SevenNet-l3i5 (machine-learned potential) run on BaSrCuO3 (space group Imm2, No. 44), (001) in-plane biaxial strain of -2.25% finished: energy relative to the unstrained cell = 8.258 meV/atom, mean in-plane stress, positive in tension = -3.741 GPa
MACE-MPA-0 (machine-learned potential) run on ordered Cd0.25Mg0.75O (space group Cm, No. 8), under +5.4% shear between [010] and [001] finished: energy relative to the unstrained cell = 3.934 meV/atom, shear stress = 1.797 GPa
SevenNet-l3i5 (machine-learned potential) run on Li2FeNi3O8 (space group R-3m, No. 166), (0001) in-plane biaxial strain of +1.5% finished: energy relative to the unstrained cell = 2.613 meV/atom, mean in-plane stress, positive in tension = 2.798 GPa
DFT-PBE run on rutile titania, (100) in-plane biaxial strain of +2.4% finished: energy relative to the unstrained cell = 11.97 meV/atom, mean in-plane stress, positive in tension = 7.527 GPa
DFT-PBEsol run on ordered Ba0.5Ca0.5Sb2 (space group Pm, No. 6), -3% biaxial (100) strain at constant perpendicular cell length finished: energy relative to the unstrained cell = 16.61 meV/atom, mean in-plane stress, positive in tension = -3.069 GPa
PBE+D3(BJ) run on zinc-blende ZnO, -0.8% uniaxial strain parallel to [111] finished: energy relative to the unstrained cell = 0.412 meV/atom, uniaxial stress, positive in tension = -1.260 GPa
GFN1-xTB (tight binding) run on gallia (space group R-3, No. 148), -1.2% uniaxial strain parallel to [0001] finished: energy relative to the unstrained cell = 0.718 meV/atom, uniaxial stress, positive in tension = -1.782 GPa
DFT-PBE run on niobium(IV) oxide (space group C2/m, No. 12), -1.5% uniaxial strain parallel to [001] finished: energy relative to the unstrained cell = 1.650 meV/atom, uniaxial stress, positive in tension = -2.474 GPa
PET-OMat-S (machine-learned potential) run on Ni3Cd3Te4 (space group Pm, No. 6), -2.4% biaxial (010) strain at constant perpendicular cell length finished: energy relative to the unstrained cell = 6.662 meV/atom, mean in-plane stress, positive in tension = -2.014 GPa
PET-OMAD-S (machine-learned potential) run on CdZn7S6Te2 (space group P3m1, No. 156), (11-20) in-plane biaxial strain of +1% finished: energy relative to the unstrained cell = 1.546 meV/atom, mean in-plane stress, positive in tension = 1.118 GPa
MACE-MPA-0 (machine-learned potential) run on Fe6PtCo (space group P4/mmm, No. 123), (110) in-plane biaxial strain of +1.5% finished: energy relative to the unstrained cell = 3.775 meV/atom, mean in-plane stress, positive in tension = 3.291 GPa
PET-MAD-S 1.6 (machine-learned potential) run on ZrTaWSi6 (space group P2), +1.5% uniaxial strain along [010] finished: energy relative to the unstrained cell = 3.314 meV/atom, uniaxial stress, positive in tension = 4.804 GPa